Simulation summary

With r²SCAN, we obtain for Se3 Ta2 in No. 11 ((001) in-plane biaxial strain of +3%, no out-of-plane cell relaxation) a theoretical band gap of 0.00 eV.

Calculations on CeRu2As2 in I4/mmm (+1% biaxial strain in the (001) plane) with PET-OMat-S (machine-learned potential) yield a volume of 18.5 Å³ per atom.

With r²SCAN, we obtain for Be4 Cs1 Sb3 in No. 123 a formation energy of -0.01 eV per atom.

Calculations on In3Al4AsBi6 in R3m (+0.8% uniaxial strain along [0001]) with r²SCAN yield a volume of 33.6 Å³ per atom.

With PBEsol, we obtain for FePdNi4 in C2/m a lattice constant a of 7.965 Å, a lattice constant b of 3.534 Å, a lattice constant c of 5.079 Å, a density of 9.738 g/cm³, a mean distance to the nearest neighbour of 2.470 Å and a β of the conventional cell of 108.7 °.

With r2SCAN+D3(BJ), we obtain for C20H20AsF6O4S12 in No. 2 (at a pressure of 3 GPa) a density of states within about 0.4 eV of the Fermi level of 0.063 states/eV per atom.

With PET-OMat-S (machine-learned potential), we obtain for Al4 Cu1 Ir3 La2 in No. 115 a volume of 19.1 Å³ per atom.

Calculations on SrPdCl6 in R-3 with PBEsol (remark: without LO-TO splitting) yield a highest zone-center phonon of 335 cm⁻¹.

Calculations on B6 N3 P1 Sb2 in No. 156 with GAM (remark: without LO-TO splitting) yield a highest zone-center phonon of 1145 cm⁻¹.

Calculations on HfScCu2Si2 in P21/m (+1.2% biaxial strain in the (100) plane) with r²SCAN yield a density of states within about 0.4 eV of the Fermi level of 0.413 states/eV per atom, an energy relative to the unstrained cell of 3.933 meV/atom and a mean in-plane stress, positive in tension of 3.494 GPa.

Calculations on As3 Ga2 K2 in No. 14 (uniaxial strain ε = +1.5% along [100]) with HSE06 yield a longest distance from K to its first shell of neighbours of 3.734 Å and a mean transverse strain of -0.282 %.

With HSE06, we obtain for F8 Sb1 Tl1 in No. 38 a formation energy of -2.08 eV per atom.

Calculations on Ag1 O8 S2 Sc1 in No. 12 with MACE-MPA-0 (machine-learned potential) yield a formation energy of -1.89 eV per atom.

Calculations on Ca2 Ga1 Se4 in No. 14 (keeping the Ba2GaSe4 lattice) with HSE06 yield a theoretical band gap of 2.41 eV.

Calculations on S1 Se3 Ti1 Zr1 in No. 6 with TM (remark: doubtful: it includes the strain energy of another functional's geometry) yield a formation energy of -1.33 eV per atom.

Calculations on Al4 Ga1 N5 in No. 82 (uniaxial strain ε = +3% along [110]) with PBEsol yield a lowest optical phonon at the zone centre (negative if imaginary) of 242.6 cm⁻¹, a mean electronic relative permittivity of 4.883 and a long-wavelength refractive index (mean over directions) of 2.210.